DFT results

PBE+D3(BJ) predicts that a sheet of W₂MoS₃Se₃ [Cm, No. 8] (2 layers) has a mean distance to the nearest neighbour of 2.446 Å, a height between the outermost atoms of 9.705 Å and a mean spacing of the layers of 6.261 Å.
rev-vdW-DF2 gives a sheet of GeBi2Te4 [R-3m] (2 layers) a mean distance to the nearest neighbour of 3.044 Å, a height between the outermost atoms of 24.94 Å and a mean spacing of the layers of 13.89 Å.
GGA-PBEsol predicts that the (001) surface of Al2Cu [P2/m] (19.6 Å film) has a mean distance to the nearest neighbour of 2.610 Å, a distance between the film's outermost nuclei of 17.81 Å and a shortest distance between two atoms of 2.580 Å.
GGA-PBE predicts that a (010) slab of ordered Hf₀.₅Ti₀.₅Si [Pmc2₁, No. 26] (15.4 Å film) has a mean distance to the nearest neighbour of 2.522 Å, a distance between the film's outermost nuclei of 14.46 Å and a shortest distance between two atoms of 2.388 Å.